Simulation summary

Crystal & Case & Functional & Remark & Result \\
\hline
amorphous InGaZnO$_{4}$ quenched at 270 K/ps & O atom (of those within 4 Å) whose 1s level changes most at an O vacancy (charge 0) & LAK with a full core hole on r2SCAN geometries & such values missed their lab check; a learned potential made the glass; some sites may ionize in a larger cell; some sites aren't minima in HSE06; some sites include a lasting rearrangement of the glass & 1σ(E$_{centroid}$) for O K-edge XAS over 32 sites 0.24 eV; centre of gravity of the oxygen K-edge absorption spectrum in the range 528–548 eV (broadened by 1 eV, calibrated to the experimental ZnO peak), mean for the 3 sites with 2 Ga and 1 Zn nearest neighbours 538.73 eV; O K-edge XAS centroid (528–548 eV, 1 eV broadening, calibrated to the measured ZnO peak, averaged over the 3 O sites bonded to 2 In, 1 Ga and 1 Zn) 538.62 eV; centre of gravity of the oxygen K-edge absorption spectrum in the range 528–548 eV (broadened by 1 eV, calibrated to the experimental ZnO peak), mean for the 3 sites with 2 In and 2 Zn nearest neighbours 538.30 eV; center of gravity of the O K-edge absorption from 528 to 548 eV (mean of the 4 sites coordinated to 3 In, 1 eV broadening, energy scale calibrated to the measured ZnO peak) 538.33 eV; O K-edge XAS centroid (528–548 eV, 1 eV broadening, calibrated to the measured ZnO peak, averaged over the 3 O sites bonded to 1 In, 1 Ga and 1 Zn) 538.54 eV \\
a-In–Ga–Zn–O with cation ratio In:Ga:Zn = 3:1:1 & O atom (of those within 4 Å) whose 1s level changes most at an O vacancy (charge 0) & r2SCAN with half a core hole & such values missed their lab check; a learned potential made the glass; some sites may ionize in a larger cell; some sites aren't minima in HSE06; some sites include a lasting rearrangement of the glass & 1σ(E$_{centroid}$) for O K-edge XAS over 31 sites 0.31 eV; centre of gravity of the oxygen K-edge absorption spectrum in the range 528–548 eV (broadened by 1 eV, calibrated to the experimental ZnO peak), mean for the 3 sites with 2 In and 1 Ga nearest neighbours 538.75 eV; O K-edge XAS centroid (528–548 eV, 1 eV broadening, calibrated to the measured ZnO peak, averaged over the 3 O sites bonded to 2 In, 1 Ga and 1 Zn) 538.52 eV; center of gravity of the O K-edge absorption from 528 to 548 eV (mean of the 6 sites coordinated to 3 In, 1 eV broadening, energy scale calibrated to the measured ZnO peak) 538.32 eV; centre of gravity of the oxygen K-edge absorption spectrum in the range 528–548 eV (broadened by 1 eV, calibrated to the experimental ZnO peak), mean for the 4 sites with 3 In and 1 Ga nearest neighbours 538.38 eV; O K-edge XAS centroid (528–548 eV, 1 eV broadening, calibrated to the measured ZnO peak, averaged over the 3 O sites bonded to 1 In, 1 Ga and 2 Zn) 538.80 eV \\